Calculated properties

Within RPBE ΔSCF on r2SCAN+rVV10 geometries, a surface W atom (bonded to 10 W, and to Si of the adsorbate; 0.1 Å above the adsorbate-free surface's top heavy atom; one of 2 alike) beside reacted SiCl4 (split into ClSi (on W) and 3 × Cl (on W)) on uncovered (110) face of tungsten (θ = 0.88 nm⁻²) (remark: its lab check passed, but had no case like this; other products may be lower) is found to have a W 4f7/2 core-level binding energy relative to E_F (calibrated against one experimental peak) of 31.24 eV and a W 4f7/2 chemical shift referenced to the substrate's own W 4f7/2 line of -0.15 eV.